Calculated properties

With r2SCAN, we obtain for Pb on Ga's site in wurtzite GaN in P63mc (net spin 1 μB at charge 0 and 0 μB at charge -1) (remark: one charge would lose its carrier to a band; such barriers missed their lab check, and real ones can be far lower) a classical thermal barrier for electron capture from the 1D configuration-coordinate model, starting charge state 0 of 0.21 eV, a Marcus electron-capture barrier, q = 0 of 0.21 eV, a hole capture barrier E<sub>b</sub> (classical, CCD, initial charge state q = -1) of 1.62 eV and an activation barrier for capture of a hole at charge -1, Marcus model of 1.94 eV. Calculations on the reaction C6H17N2Si* + H2 → SiMe2(NMe2)2 + H* at a full inhibitor layer of bis(dimethylamino)dimethylsilane (bound by SiMe2(NMe2)2 → SiC6H17N2* + ½ H2; 1.9 per nm²) on clean Ru(0001) (1.57 nm² periodic slab, gas held at 10 Pa) with transition-state theory on optB88-vdW//r2SCAN+rVV10 (remark: r2SCAN+rVV10 missed its lab check on layers' densities and losses; the loss may only thin the layer; the reference surface relaxed to a lower form) yield a lg(r<sub>net</sub> / s⁻¹) per site, competing pathways excluded, T = 150 °C of -1.5, a lg(r<sub>net</sub> / s⁻¹) per site, competing pathways excluded, T = 250 °C of -0.5, a lg(r<sub>net</sub> / s⁻¹) per site, competing pathways excluded, T = 350 °C of 0.1 and a lg(r<sub>net</sub> / s⁻¹) per site, competing pathways excluded, T = 450 °C of 0.6.